Crystal  Symmetry  System  Theory  Remark  Result
wurtzite GaN with Lu on 33.3% of the cation sites  -  (0001) film at +2% biaxial strain, one quasi-random Ga32Lu16N48 cell  r²SCAN+rVV10  -  density 7.546 g/cm³; effective polar phonon frequency (perpendicular to c) 486 cm-1; effective polar phonon frequency (along c) 405 cm-1
OsAl  Pm3̄m, no. 221  osmium atoms randomly occupying aluminum lattice sites, 6.1 per 100 lattice sites, i.e. 12% of the Al sublattice, ferromagnetic initialization  PBEsol  relaxed without spin  density 14.5 g/cm³; volume change from the perfect crystal with as many sites (uncertain by 0.5 points or more) 1.1 %
solid Sc(C11H20NO2)3 (C11H20NO2 has SMILES COCCN=C(C)C=C([O-])C(C)(C)C)  -  molecular crystal, space group P-1, 2 formula units per primitive cell, hypothetical packing copied from the Er analogue  rev-vdW-DF2  -  density 1.212 g/cm³
Rh  Fm3̄m, no. 225  random substitution of rhodium by vanadium, 12.0 defects per 100 lattice sites  PBEsol  -  density 12.0 g/cm³; volume change from the perfect crystal with as many sites (uncertain by 0.5 points or more) -0.6 %
IrAl  Pm3̄m, no. 221  N atoms randomly occupying interstitial sites, c = 11.8/100 per lattice site, initialized at the position found in a DFT site search  PBEsol  the interstitials may not be on their most stable site; many interstitials left their starting site; not fully relaxed  density 12.7 g/cm³; volume change from the perfect crystal with as many sites (uncertain by 0.5 points or more) 8.5 %
monoclinic ZrO₂, space group P21/c, doped with gallium (12.5% of cation sites) and containing 3.12% compensating oxygen vacancies  -  0% biaxial strain relative to the polar phase's (111) plane, lowest-energy orientation for this phase, one Zr₂₈Ga₄O₆₂ SQS cell  r²SCAN+rVV10  the monoclinic phase is strongly distorted  density 5.626 g/cm³; effective polar phonon frequency 290 cm-1
wurtzite GaN with Zn on 25% of the cation sites and Sn on 25% of the cation sites  -  stress-free, one quasi-random Ga24Zn12Sn12N48 cell  r²SCAN+rVV10  -  density 6.379 g/cm³
RhSi  Pnma, no. 62  anti-site disordering, long-range order parameter S = 0.50, with 1 fully ordered and 0 fully disordered  PBEsol  the lattice partly rebuilt itself on relaxing; a cell changed shape, which a film might not allow; not fully relaxed  density 7.79 g/cm³; volume change from the perfect crystal with as many sites (uncertain by 0.5 points or more) 3.4 %
Ni2Si  Pnma  randomly placed Ni atoms on Si sites, 6.2 per 100 lattice sites, or 19% of the Si sites, begun with parallel moments  PBEsol  -  density 7.95 g/cm³; volume change from the perfect crystal with as many sites (uncertain by 0.5 points or more) -0.6 %
polar o-ZrO₂ with 12.5% of the cations replaced by Sc and 3.12% of the O sites left vacant as compensation  -  (001) film, ε_xx = ε_yy = +2%, single SQS cell (Zr₂₈Sc₄O₆₂)  r²SCAN+rVV10  the polar phase is strongly distorted  density 5.561 g/cm³; effective polar phonon frequency 264 cm-1
NiSi  Pnma, no. 62  zirconium atoms randomly occupying silicon lattice sites, 6.2 defects per 100 lattice sites, i.e. 12% of the Si sublattice  PBEsol  many defects may have changed form on relaxing; a cell changed shape, which a film might not allow  density 6.40 g/cm³; volume change from the perfect crystal with as many sites (uncertain by 0.5 points or more) 3.8 %
solid Zr(C15H27N2)(C7H7) (C15H27N2 has SMILES CC(C)(C)c1nc(C(C)(C)C)c(C(C)(C)C)[n-]1, C7H7 has SMILES C1=CC=C[CH-]C=C1)  -  molecular crystal in the P21/c structure, primitive cell of 4 formula units  rev-vdW-DF2  -  density 1.331 g/cm³; lattice constant along the unique axis 25.258 Å
monoclinic Hf₀.₇₅Zr₀.₂₅O₂, space group P21/c, doped with scandium (12.5% of cation sites) and containing 3.12% compensating oxygen vacancies  -  stress-free, Hf₂₁Zr₇Sc₄O₆₂ SQS supercell, one configuration  r²SCAN+rVV10  -  density 8.372 g/cm³; effective polar phonon frequency 349 cm-1
solid Dy(hfac)3(C4H6N2)2 (C4H6N2 has SMILES Cn1ccnc1)  -  C2/c molecular crystal, primitive cell of 2 formula units, disorder represented by an ordered model  rev-vdW-DF2  the volume may be wrong, to judge by measurements  density 1.941 g/cm³; lattice constant along the unique axis 10.626 Å; lowest optical phonon wavenumber at Γ 13 cm-1
solid Zn(C13H22N)(Et) (C13H22N has SMILES Cc1c(C)c(CCN(C)C)[c-](C)c1C)  -  molecular crystal in the P21/c structure, primitive cell of 8 formula units  rev-vdW-DF2  -  density 1.287 g/cm³; lattice constant along the unique axis 20.308 Å
Mo  Im3̄m, no. 229  palladium atoms randomly occupying molybdenum lattice sites, 3.0 defects per 100 lattice sites  PBEsol  -  density 10.5 g/cm³; volume change from the perfect crystal with as many sites (uncertain by 0.5 points or more) -0.2 %